DFT results

At the LAK on r2SCAN geometries level, a Zn atom (bonded to 4 O; 3.79 Å from the defect) at an O vacancy with one H 2.2 Å away (charge -1; as H on metal; the missing O was bonded to 1 Ga and 2 Zn; the metals nearest to the vacant site are In at 1.6 Å, In at 1.8 Å, Ga at 2.5 Å, Zn at 2.6 Å and Zn at 3.2 Å) in non-crystalline In–Ga–Zn oxide with [In]:[Ga]:[Zn] = 2:1:3 (remark: such values missed their lab check; a learned potential made the glass; the structure isn't a minimum in HSE06; metals trap two of the electrons, and in HSE06 such forms are almost never as stable as charge +1; includes a lasting rearrangement of the glass) shows a ⁶⁷Zn quadrupole coupling C_Q (eQV_zz/h) of 28.1 MHz.

According to r2SCAN, a Zn atom (bonded to 3 O and 1 H; to 4 O without the defect; 1.73 Å from the defect) at an O vacancy with one H 2.2 Å away (charge -1; as H on metal; the missing O was bonded to 1 Ga and 3 Zn; the metals nearest to the vacant site are Ga at 1.5 Å, Zn at 1.7 Å, Zn at 1.8 Å, Zn at 2.0 Å and Ga at 3.3 Å) in amorphous gallium-zinc oxide (1:1 Ga:Zn) (remark: such values missed their lab check; a learned potential made the glass; metals trap two of the electrons) has a ⁶⁷Zn quadrupole coupling C_Q (eQV_zz/h) of -11.0 MHz and a quadrupolar asymmetry of 0.63.

At the r2SCAN level, a Zn atom (neighbours O at 1.86, 1.91, 2.01 and 2.17 Å; nearest metal In at 3.10 Å; 3.87 Å from the defect) at interstitial H (charge +1; as a hydroxyl; nearest metals Ga at 2.7 Å, Ga at 2.7 Å, In at 2.8 Å, In at 2.8 Å and In at 3.0 Å) in non-crystalline In–Ga–Zn oxide with [In]:[Ga]:[Zn] = 4:1:1 (remark: such values missed their lab check; a learned potential made the glass) shows a ⁶⁷Zn quadrupole coupling C_Q (eQV_zz/h) of -26.5 MHz and a quadrupolar asymmetry of 0.74.

According to HSE06 on r2SCAN geometries, a Zn atom (bonded to 4 O; 3.94 Å from the defect) at two interstitial H from a split H2 (charge 0; as one H on metal and a hydroxyl; the metals nearest to either H are Zn at 1.6 Å, Zn at 1.7 Å, Zn at 2.5 Å, Zn at 2.5 Å and In at 2.7 Å) in amorphous indium-zinc oxide (1:3 In:Zn) (remark: such values missed their lab check; a learned potential made the glass; includes a lasting rearrangement of the glass) has a ⁶⁷Zn quadrupole coupling C_Q (eQV_zz/h) of -19.8 MHz.